First-principles data

With r2SCAN, we obtain for trigonal VZnAsO6 in P-31c, #163 an electron mass (in the ab plane) of 0.79 m_e and an electron mass (along c) of 8.2 m_e.